First-principles data

compound	symmetry	case	theory	result
AlCu7V6	#12	-	DFT (r2SCAN)	D_calc 7.25 g/cm³; energy relative to the most stable decomposition products 63 meV/atom; cohesion energy 4.22 eV atom⁻¹; density of states at the Fermi energy 0.64 per eV per atom
Ga5Cu3As2S6	#217	ISPIN = 1	DFT (r2SCAN)	D_calc 4.66 g/cm³; cohesion energy 3.71 eV atom⁻¹